Simulation summary

Crystal & Space group & Theory & Calculated band-gap energy [eV] \\
\hline
GaAlTe₃ & Cmc2₁, no. 36 & HSE06+D3(BJ) & 1.14 \\